Computed values

| formula | symmetry | method | result |
|---|---|---|---|
| SrPt2Zn2 | I4/mmm | DFT-r2SCAN | Bader partial charge averaged over Sr sites 1.43 e; Bader partial charge averaged over Pt sites -1.04 e; Bader partial charge averaged over Zn sites 0.32 e |
| Sc₃MgIr₂ | No. 123 | DFT-r2SCAN | Bader partial charge averaged over Sc sites 1.48 e; Bader partial charge averaged over Mg sites -0.49 e; Bader partial charge averaged over Ir sites -1.98 e |
| TiOF (titanium(III) oxyfluoride) | No. 59 | r2SCAN+U+rVV10 | Bader partial charge averaged over Ti sites 2.11 e; Bader partial charge averaged over O sites -1.32 e; Bader partial charge averaged over F sites -0.79 e |
| Cs₂BeHfS₄ | No. 70 | r2SCAN+rVV10 | Bader partial charge averaged over Cs sites 0.83 e; Bader partial charge averaged over Be sites 1.66 e; Bader partial charge averaged over Hf sites 2.05 e; Bader partial charge averaged over S sites -1.34 e |
| Y2ZnIn3 | P63/mmc | DFT-r2SCAN | Bader partial charge averaged over Y sites 1.49 e; Bader partial charge averaged over Zn sites -0.51 e; Bader partial charge averaged over In sites -0.83 e |
| FePt₅Ag₂ | No. 139 | DFT-r2SCAN | Bader partial charge averaged over Fe sites 1.06 e; Bader partial charge averaged over Pt sites -0.30 e; Bader partial charge averaged over Ag sites 0.21 e |
| SrSnO₃ (strontium tin oxide) | No. 148 | DFT-r2SCAN | Bader partial charge averaged over Sr sites 1.62 e; Bader partial charge averaged over Sn sites 2.51 e; Bader partial charge averaged over O sites -1.38 e |
| CsGdW2O8 | P-3m1 | DFT-r2SCAN | Bader partial charge averaged over Cs sites 0.91 e; Bader partial charge averaged over Gd sites 2.29 e; Bader partial charge averaged over W sites 2.95 e; Bader partial charge averaged over O sites -1.14 e |
| ZrAu₂Zn₈ | No. 71 | DFT-r2SCAN | Bader partial charge averaged over Zr sites 1.41 e; Bader partial charge averaged over Au sites -0.95 e; Bader partial charge averaged over Zn sites 0.06 e |
| Li₃PmHo₂Te₆ | No. 12 | r2SCAN+rVV10 | Bader partial charge averaged over Li sites 0.91 e; Bader partial charge averaged over Pm sites 1.75 e; Bader partial charge averaged over Ho sites 1.78 e; Bader partial charge averaged over Te sites -1.34 e |
| Ca₂ZnGe₂ | No. 12 | DFT-r2SCAN | Bader partial charge averaged over Ca sites 1.35 e; Bader partial charge averaged over Zn sites -0.13 e; Bader partial charge averaged over Ge sites -1.29 e |
| Hg(PF₆)Cl | No. 5 | r2SCAN+rVV10 | Bader partial charge averaged over Hg sites 1.16 e; Bader partial charge averaged over P sites 3.99 e; Bader partial charge averaged over Cl sites -0.29 e; Bader partial charge averaged over F sites -0.81 e |
| ZrPdGa | No. 62 | DFT-r2SCAN | Bader partial charge averaged over Zr sites 1.63 e; Bader partial charge averaged over Pd sites -1.51 e; Bader partial charge averaged over Ga sites -0.12 e |
| GaTaO₄ (gallium orthotantalate) | No. 33 | DFT-r2SCAN | Bader partial charge averaged over Ga sites 2.05 e; Bader partial charge averaged over Ta sites 3.05 e; Bader partial charge averaged over O sites -1.28 e |
| TiW(PO4)3 | R3c | r2SCAN+U | Bader partial charge averaged over Ti sites 2.54 e; Bader partial charge averaged over W sites 3.07 e; Bader partial charge averaged over P sites 3.92 e; Bader partial charge averaged over O sites -1.45 e |
| C₃₀H₃₈S₁₂ | No. 2 | r2SCAN+rVV10 | Bader partial charge averaged over C sites -0.10 e; Bader partial charge averaged over H sites 0.01 e; Bader partial charge averaged over S sites 0.20 e |